{"formula": "Mn2Ge", "sg": "No. 194", "case": "(10-10) surface plane, 3.6 Å slab", "xc": "LDA", "remark": "doubtful: it includes the strain energy of another functional's geometry", "γ_surf [J m-2]": 2.1}
{"formula": "ordered Ta0.5Nb0.5W", "sg": "No. 123", "case": "(110) surface plane, 11.3 Å slab", "xc": "r2SCAN", "γ_surf [J m-2]": 3.0}
{"formula": "Zr2Sb", "sg": "No. 139", "case": "(100) surface plane, 8.2 Å slab", "xc": "HSE06", "remark": "doubtful: it includes the strain energy of another functional's geometry", "γ_surf [J m-2]": 1.6}
{"formula": "Sc3RuPt2", "sg": "No. 164", "case": "(10-10) surface plane, 11.8 Å slab", "xc": "PET-OMAD-S (machine-learned potential)", "γ_surf [J m-2]": 1.7}